Calculated properties

Task: estimate the r2SCAN result for hexagonal MgTiB4 (#191).
Answer: D(E) averaged from about 0.4 eV below to about 0.4 eV above EF 0.155 states/eV per atom

Q: What does PBE give for neutral N_{i} in monoclinic ordered TaWGe0.5Si3.5 (#8) (36-atom cell)?
A: The D(E) averaged from about 0.4 eV below to about 0.4 eV above EF is 0.255 states/eV per atom.

Q: What does PBE give for Zr_{Nb} in Cr3Si-type triniobium aluminide (4.17% Zr) (remark: doubtful: the average over energy may be far from the value at the Fermi level itself, and can even change the other way)?
A: The D(E) averaged from about 0.4 eV below to about 0.4 eV above EF is 1.257 states/eV per atom.

Q: What does LDA give for orthorhombic IrNiSi2 (#31)?
A: The D(E) averaged from about 0.4 eV below to about 0.4 eV above EF is 0.217 states/eV per atom.

Q: What does PBE+D3(BJ) give for NbMoSSe3 (P3m1) (remark: doubtful)?
A: The D(E) averaged from about 0.4 eV below to about 0.4 eV above EF is 0.411 states/eV per atom.

Q: What does WC give for Pt5InP (P4/mmm)?
A: The D(E) averaged from about 0.4 eV below to about 0.4 eV above EF is 0.234 states/eV per atom.

Task: estimate the LDA result for neutral v_{Mo} in hexagonal TaWMo2Se8 (#187) (36-atom cell).
Answer: D(E) averaged from about 0.4 eV below to about 0.4 eV above EF 0.464 states/eV per atom

Q: What does revPBE give for a neutral B interstitial in Li2PbIn (P4/mmm) (32-atom cell)?
A: The D(E) averaged from about 0.4 eV below to about 0.4 eV above EF is 0.332 states/eV per atom.

Task: estimate the PBE result for Nb_{Re} in tetragonal WReO6 (#123) (1 in 4).
Answer: D(E) averaged from about 0.4 eV below to about 0.4 eV above EF 0.122 states/eV per atom

Q: What does RPBE give for neutral Al_{Ni} in trigonal TiNi2Al3 (#164) (24-atom cell)?
A: The D(E) averaged from about 0.4 eV below to about 0.4 eV above EF is 0.690 states/eV per atom.

Task: estimate the LDA result for neutral v_{Ge} (site 2 of 9) in trigonal ordered Sn0.25Ge0.75 (#156) (36-atom cell).
Answer: D(E) averaged from about 0.4 eV below to about 0.4 eV above EF 0.236 states/eV per atom

Q: What does r²SCAN+D3(BJ) give for Bi_{Te} (site 3 of 6) in monoclinic ordered MoSe0.5Te1.5 (#6) (8.33% Bi)?
A: The D(E) averaged from about 0.4 eV below to about 0.4 eV above EF is 0.348 states/eV per atom.

Task: estimate the revPBE result for In_{Pd} in tetragonal SrPd2As2 (#123) (25% In).
Answer: D(E) averaged from about 0.4 eV below to about 0.4 eV above EF 0.368 states/eV per atom

Q: What does LAK give for Nb_{Zr} in orthorhombic HfZr2AlC4 (#47) (25% Nb)?
A: The D(E) averaged from about 0.4 eV below to about 0.4 eV above EF is 0.264 states/eV per atom.

Task: estimate the LDA result for trigonal Ru2Co5Ge2Si2 (#156).
Answer: D(E) averaged from about 0.4 eV below to about 0.4 eV above EF 1.020 states/eV per atom, spin polarization near the Fermi level -17.41 % and maximum spin magnetic moment on a single atom 1.149 Bohr magnetons

Task: estimate the PBEsol result for hexagonal Ag4In (#187).
Answer: D(E) averaged from about 0.4 eV below to about 0.4 eV above EF 0.256 states/eV per atom

Task: estimate the WC result for hexagonal Pt6Ta2Si (#174).
Answer: D(E) averaged from about 0.4 eV below to about 0.4 eV above EF 0.557 states/eV per atom

Task: estimate the PBEsol result for Cd_{Ga} (site 2 of 3) in cubic ordered PtAl0.25Ga1.75 (#215) (1 in 28) (remark: doubtful).
Answer: D(E) averaged from about 0.4 eV below to about 0.4 eV above EF 0.345 states/eV per atom

Task: estimate the r²SCAN+rVV10 result for monoclinic WHfS2Se2 (#6).
Answer: D(E) averaged from about 0.4 eV below to about 0.4 eV above EF 0.480 states/eV per atom

Task: estimate the LDA result for fluorite-type purple gold (remark: doubtful).
Answer: D(E) averaged from about 0.4 eV below to about 0.4 eV above EF 0.339 states/eV per atom

Task: estimate the r2SCAN result for Zr_{La} in tetragonal lanthanum metal (#139) (1 in 36).
Answer: D(E) averaged from about 0.4 eV below to about 0.4 eV above EF 1.563 states/eV per atom

Task: estimate the PBE result for a neutral Nb vacancy in NbWTe4 (P-6m2) (24-atom cell).
Answer: D(E) averaged from about 0.4 eV below to about 0.4 eV above EF 0.336 states/eV per atom

Task: estimate the PBE+D3 result for cubic tellurium (#221).
Answer: D(E) averaged from about 0.4 eV below to about 0.4 eV above EF 0.596 states/eV per atom

Q: What does PBEsol give for W_{Nb} in hexagonal TaNb2N3 (#187) (under +1.5% of biaxial strain in the (0001) plane, 1 in 8)?
A: The D(E) averaged from about 0.4 eV below to about 0.4 eV above EF is 0.101 states/eV per atom.